First-principles data

formula; symmetry; method; result
Sc12HfAl3 intermetallic; P4/mmm; DFT-r2SCAN; "Bader partial charge averaged over Sc sites 0.85 e; Bader partial charge averaged over Hf sites -2.68 e; Bader partial charge averaged over Al sites -2.32 e"
Ca2LaIrO6 (calcium lanthanum iridium oxide); P2_1/c; DFT-r2SCAN; "Bader partial charge averaged over Ca sites 1.59 e; Bader partial charge averaged over La sites 2.09 e; Bader partial charge averaged over Ir sites 2.06 e; Bader partial charge averaged over O sites -1.22 e"
C7H8ClCuN3O2; P-1; r2SCAN+rVV10; "Bader partial charge averaged over Cu sites 1.12 e; Bader partial charge averaged over C sites 0.67 e; Bader partial charge averaged over O sites -1.25 e; Bader partial charge averaged over N sites -1.30 e; Bader partial charge averaged over H sites 0.15 e; Bader partial charge averaged over Cl sites -0.65 e"
Mg4In3Bi4; Immm; r2SCAN+rVV10; "Bader partial charge averaged over Mg sites 1.49 e; Bader partial charge averaged over In sites -0.03 e; Bader partial charge averaged over Bi sites -1.47 e"
FeUO4; Pca21; r2SCAN+U; "Bader partial charge averaged over Fe sites 1.54 e; Bader partial charge averaged over U sites 3.05 e; Bader partial charge averaged over O sites -1.15 e"
CsCoIO6; P312; DFT-r2SCAN; "Bader partial charge averaged over Cs sites 0.93 e; Bader partial charge averaged over Co sites 1.67 e; Bader partial charge averaged over I sites 3.54 e; Bader partial charge averaged over O sites -1.02 e"
SrPbHgCl6 (strontium lead mercury chloride); P-31c; r2SCAN+rVV10; "Bader partial charge averaged over Sr sites 1.64 e; Bader partial charge averaged over Pb sites 1.37 e; Bader partial charge averaged over Hg sites 0.97 e; Bader partial charge averaged over Cl sites -0.66 e"
IrBiSb; P21/c; DFT-r2SCAN; "Bader partial charge averaged over Ir sites -0.81 e; Bader partial charge averaged over Bi sites 0.40 e; Bader partial charge averaged over Sb sites 0.40 e"
Ba2AgTe4; P-4m2; r2SCAN+rVV10; "Bader partial charge averaged over Ag sites 0.00 e; Bader partial charge averaged over Ba sites 1.37 e; Bader partial charge averaged over Te sites -0.68 e"
InAs2Se6; C2/c; r2SCAN+rVV10; "Bader partial charge averaged over In sites 1.11 e; Bader partial charge averaged over As sites 0.55 e; Bader partial charge averaged over Se sites -0.37 e"
Be3AlH9; Cc; DFT-r2SCAN; "Bader partial charge averaged over Be sites 1.66 e; Bader partial charge averaged over Al sites 2.40 e; Bader partial charge averaged over H sites -0.82 e"
Y5Rh4Sn intermetallic; P4/mmm; DFT-r2SCAN; "Bader partial charge averaged over Y sites 1.59 e; Bader partial charge averaged over Rh sites -1.69 e; Bader partial charge averaged over Sn sites -1.19 e"
8-manganese tetraphosphide; C2/c; DFT-r2SCAN; "Bader partial charge averaged over Mn sites 0.56 e; Bader partial charge averaged over P sites -0.14 e"
Mg3Sn(CO3)4; R32; DFT-r2SCAN; "Bader partial charge averaged over Mg sites 1.79 e; Bader partial charge averaged over Sn sites 1.58 e; Bader partial charge averaged over C sites 2.39 e; Bader partial charge averaged over O sites -1.38 e"
CsHgPdF5 (cesium mercury palladium fluoride); Imma; DFT-r2SCAN; "Bader partial charge averaged over Cs sites 0.94 e; Bader partial charge averaged over Hg sites 1.33 e; Bader partial charge averaged over Pd sites 1.09 e; Bader partial charge averaged over F sites -0.67 e"
BiInS2; R-3m; r2SCAN+rVV10; "Bader partial charge averaged over Bi sites 1.26 e; Bader partial charge averaged over In sites 0.74 e; Bader partial charge averaged over S sites -1.00 e"